Computed values

We ran rev-vdW-DF2 on Al(hfac)(CH3)2 adsorbed on Al/Cu-terminated η2-CuAl(001) (axes b < c < a) (hfac: hexafluoroacetylacetonate) and found that its zero-point energy change on adsorption is -0.03 eV, its net Bader charge on the adsorbate is -1.84 e, its work function change on adsorption (one adsorbate per 1.48 nm²) is 0.34 eV and its highest harmonic wavenumber of the adsorbate is 3098 cm-1. We ran rev-vdW-DF2 on AlH3 adsorbed on the Pt(111) surface and found that its zero-point energy change on adsorption is 0.06 eV, its net Bader charge on the adsorbate is 1.22 e, its work function change on adsorption (one adsorbate per 1.29 nm²) is -0.66 eV and its highest harmonic wavenumber of the adsorbate is 1808 cm-1.